Calculated properties

Q: What does r2SCAN+rVV10 with HSE06 band edges give for Si(111)/hexagonal Si3N4(0001)?
A: The valence band offset of Si with respect to Si3N4 is 1.72 eV and the conduction band offset of Si with respect to Si3N4 is -2.95 eV.
In experiments on the interface of Si with Si3N4 (amorphous), the valence band offset is 1.95 eV (in size, film, (001) face, face is that of the Si substrate) and the conduction band offset is 2 eV (Si3N4's edge is the higher, film, approximate).

Task: estimate the r²SCAN result for Ni2BeZn (P4/mmm).
Answer: magnetization M 0.00 Bohr magnetons per atom

Q: What does r2SCAN+rVV10 with HSE06 band edges give for the Hf3AlN(010)/KCl(100) interface (remark: this method failed a lab check: a barrier's change between two metals on one substrate)?
A: The φBn is 0.640 eV and the φBp is 5.95 eV.

Task: estimate the r2SCAN+rVV10 result for KCl(100) on a La2O2S(01-11) substrate.
Answer: ideal work of separation (W_sep) 0.280 J/m^2, minimum interfacial distance 2.73 Å and interfacial dipole shift -0.510 eV

Q: What does r2SCAN+rVV10 with HSE06 band edges give for P63/mmc Ti(0001) on Fm-3m RbCl(100) (remark: this method failed a lab check: a barrier's change between two metals on one substrate)?
A: The φBn is 0.441 eV and the φBp is 5.85 eV.

Q: What does r2SCAN+rVV10 give for F-43m ZnS(110) on P-3m1 Cs2PtC2(10-10)?
A: The ideal work of separation (W_sep) is 0.220 J/m^2, the minimum interfacial distance is 3.57 Å and the interfacial dipole shift is 1.03 eV.

Task: estimate the r2SCAN with HSE06 band edges result for a Pt3Pd/ZrO2 stack (remark: a learned potential made the glass; doubtful).
Answer: φBp 2.81 eV

Task: estimate the r²SCAN result for AlScYLaO6 (Pc, no. 7).
Answer: modulus of rigidity 98 GPa and Young's modulus 250 GPa

Q: What does r2SCAN+rVV10 give for F-43m CdSe(110) on Fm-3m PbSe(110)?
A: The ideal work of separation (W_sep) is 0.792 J/m^2, the minimum interfacial distance is 2.68 Å and the interfacial dipole shift is 0.473 eV.

Q: What does r2SCAN+rVV10 give for triclinic HfZrO4(110) [baddeleyite (110)] on a LiNbO3(11-20) substrate?
A: The ideal work of separation (W_sep) is 2.08 J/m^2, the minimum interfacial distance is 2.01 Å and the interfacial dipole shift is -0.703 eV.

Q: What does r2SCAN+rVV10 with HSE06 band edges give for TiO2(110) [P42/mnm]/t-ZrO2(100)?
A: The valence band offset of TiO2 with respect to ZrO2 is 0.637 eV and the conduction band offset of TiO2 with respect to ZrO2 is -1.68 eV.

Q: What does r2SCAN+rVV10 with HSE06 band edges give for SrMg2N2(10-11)/YN(100)?
A: The valence band offset of SrMg2N2 with respect to YN is 0.121 eV and the conduction band offset of SrMg2N2 with respect to YN is 2.00 eV.

Task: estimate the r²SCAN result for V5Ta9Ti4Ge6C12 (Cm, no. 8).
Answer: minimum matching area on 4H-SiC(0001) within 2% lattice mismatch 25 Å² and lattice mismatch strain on 4H-SiC(0001) (best simple match) 1.2 %

Task: estimate the r2SCAN+rVV10 result for Pbcn Mo2C(101) on P21/m V2O5(001).
Answer: minimum interfacial distance 1.97 Å and interfacial dipole shift -3.21 eV

Task: estimate the r2SCAN+rVV10 result for a vertical ZrS2/PtTeS heterostructure of monolayers.
Answer: E_bind 14.4 meV/Å², interlayer spacing 3.22 Å and dipole-induced potential step at the interface -0.0375 eV

Task: estimate the r2SCAN+rVV10 with HSE06 band edges result for MoO3(100)/BaS3(100).
Answer: valence band offset of MoO3 with respect to BaS3 -2.81 eV and conduction band offset of MoO3 with respect to BaS3 -2.06 eV